Computed values

Pt3Ge2 (Cmcm), Re substituting for Pt (10-fold site), 16.7% Re by r2SCAN+SOC => DOS near E_F (about ±0.4 eV) 0.459 states/eV per atom
Hf1 N4 Nb1 Ti2 (Cmmm) by r2SCAN+SOC => DOS near E_F (about ±0.4 eV) 0.409 states/eV per atom
Al4 Pt2 Ti1 W1 (Pmm2), indium replacing aluminum (site 2 of 4), site fraction 1/16 by r2SCAN => DOS near E_F (about ±0.4 eV) 0.502 states/eV per atom
rock-salt ZrC (Fm-3m), Mn substituting for Zr, 1 in 16 by r2SCAN => DOS near E_F (about ±0.4 eV) 0.139 states/eV per atom, degree of spin polarisation around E_F 3.70 %, net spin magnetization integrated over the cell 2.842 μB, maximum atom-resolved spin moment 3.065 μB
ScV2Ga4 (I4/mmm) by r2SCAN+D3(BJ)-ATM => DOS near E_F (about ±0.4 eV) 0.499 states/eV per atom
C1 Ge4 Si11 (Cm), neutral silicon-site vacancy (site 7 of 11), 32-atom simulation cell by HISS => DOS near E_F (about ±0.4 eV) 0.092 states/eV per atom
Ni3 Ta2 Zn1 (P6_3/mmc), vanadium replacing tantalum, site fraction 1/12 by HSE06 => DOS near E_F (about ±0.4 eV) 0.529 states/eV per atom, degree of spin polarisation around E_F 5.89 %, net spin magnetization integrated over the cell 23.05 μB, maximum atom-resolved spin moment 2.329 μB
N5 Sc6 (C2/m), neutral nitrogen-site vacancy (site 3 of 3), 33-atom simulation cell by HISS => DOS near E_F (about ±0.4 eV) 0.234 states/eV per atom
La2Cu4Zn3Ga (P-4m2) by PBEsol => DOS near E_F (about ±0.4 eV) 0.650 states/eV per atom
Pt1 Se8 Sn2 Ti1 (P1), neutral selenium interstitial, 24-atom simulation cell by HSE06 => DOS near E_F (about ±0.4 eV) 0.143 states/eV per atom
L12 VIr3, tungsten replacing iridium, site fraction 1/24 by r2SCAN+SOC => DOS near E_F (about ±0.4 eV) 0.631 states/eV per atom
Fe2 Li1 P2 (Fmmm) by PBEsol+SOC => DOS near E_F (about ±0.4 eV) 0.634 states/eV per atom
Al3 Ir1 Sc4 (Pmmm) by HSE06 => DOS near E_F (about ±0.4 eV) 0.264 states/eV per atom
Si1 Ta2 (I4/mcm), copper replacing silicon, site fraction 1/8 by BLYP => DOS near E_F (about ±0.4 eV) 0.604 states/eV per atom
Ni1 Sb1 Sn1 (R-3m) by SOGGA => DOS near E_F (about ±0.4 eV) 0.501 states/eV per atom
Co9Ag7 (P3m1) by LDA => DOS near E_F (about ±0.4 eV) 0.936 states/eV per atom, degree of spin polarisation around E_F -52.90 %, maximum atom-resolved spin moment 1.654 μB
Cu6 Ni1 Zn1 (P4/mmm), neutral nickel-on-zinc antisite defect, 32-atom simulation cell by r2SCAN => DOS near E_F (about ±0.4 eV) 0.357 states/eV per atom
Ge1 Si4 Sn3 (P-43m), carbon replacing germanium, site fraction 1/4 by PBEsol => DOS near E_F (about ±0.4 eV) 0.084 states/eV per atom
Ge3 Ni4 Y2 Zn1 (C222) by HSE06 => DOS near E_F (about ±0.4 eV) 0.462 states/eV per atom
paramontroseite VO2 by rSCAN => DOS near E_F (about ±0.4 eV) 0.423 states/eV per atom, degree of spin polarisation around E_F 99.91 %, maximum atom-resolved spin moment 1.094 μB
TaMo2S3Se3 (Cm), neutral Se vacancy (site 2 of 3), 27-atom cell by rVV10 => DOS near E_F (about ±0.4 eV) 0.452 states/eV per atom
IrAgCu6 (P4/mmm), neutral Ag vacancy, 32-atom cell by r2SCAN => DOS near E_F (about ±0.4 eV) 0.595 states/eV per atom
Ag1 Ca4 Pd1 (P4/mcc), nickel replacing palladium, site fraction 1/4 by r2SCAN => DOS near E_F (about ±0.4 eV) 0.649 states/eV per atom
In7 Sn2 (P-31m) by r2SCAN => DOS near E_F (about ±0.4 eV) 0.479 states/eV per atom
Hf1 La3 Sb5 (P6_3/mcm), neutral antimony-on-hafnium antisite defect, 36-atom simulation cell by PBEsol => DOS near E_F (about ±0.4 eV) 0.342 states/eV per atom
Hf3 Te1 (P1) by HSE06 => DOS near E_F (about ±0.4 eV) 0.482 states/eV per atom
A15 Nb3Sn (Pm-3n), Ca substituting for Sn, 1 in 8 by HISS => DOS near E_F (about ±0.4 eV) 0.764 states/eV per atom
Al3 Hf2 Zr2 (P6/mmm), titanium replacing zirconium, site fraction 1/12 by PBEsol => DOS near E_F (about ±0.4 eV) 0.593 states/eV per atom
Hf3 Ir2 Mn1 (P4/mmm), neutral manganese-site vacancy, 24-atom simulation cell by r2SCAN => DOS near E_F (about ±0.4 eV) 0.450 states/eV per atom
Ga1 Sr3 Zn3 (P-1) by HISS => DOS near E_F (about ±0.4 eV) 0.522 states/eV per atom
δ-Pd2Al3 (P-3m1), Ca substituting for Pd, 1 in 18 by r2SCAN+SOC => DOS near E_F (about ±0.4 eV) 0.235 states/eV per atom
In4Al4S7I (P1), close pair by PBEsol => DOS near E_F (about ±0.4 eV) 0.062 states/eV per atom